Q: What does r²SCAN on HSE06 geometries give for Al_Ge–H_i in alpha-quartz germanium(IV) oxide (charge +1, spin 1/2, about C1 symmetry, nucleus: Al with 4 O at 1.69 to 1.82 Å, part of the defect, 1.82 Å from the atom with the most spin) (remark: HSE06, which gave the structure, may spread the hole too far; the isotropic part lacks core polarization)?
A: The ²⁷Al Fermi contact coupling A_iso is -30.6 MHz and the axial part b of the aluminum-27 hyperfine interaction (A∥ = A_iso + 2b) is 0.59 MHz.

Task: estimate the r²SCAN on HSE06 geometries result for B_Al–Ca_Al in wurtzite aluminium nitride in P63mc, no. 186 (charge +1, spin 1, about C1 symmetry, nucleus: Al with 4 N at 1.87 to 1.90 Å, 4.31 Å from the atom with the most spin) (remark: the isotropic part lacks core polarization).
Answer: ²⁷Al Fermi contact coupling A_iso -13.5 MHz and axial part b of the aluminum-27 hyperfine interaction (A∥ = A_iso + 2b) 0.37 MHz

Q: What does r²SCAN on HSE06 geometries give for N_O–Zr_Al in alpha-aluminum(III) oxide (charge -1, spin 1/2, about C1 symmetry, nucleus: Al with 6 O at 1.80 to 2.02 Å, 3.21 Å from the atom with the most spin) (remark: the isotropic part lacks core polarization)?
A: The ²⁷Al Fermi contact coupling A_iso is 8.40 MHz and the axial part b of the aluminum-27 hyperfine interaction (A∥ = A_iso + 2b) is -0.70 MHz.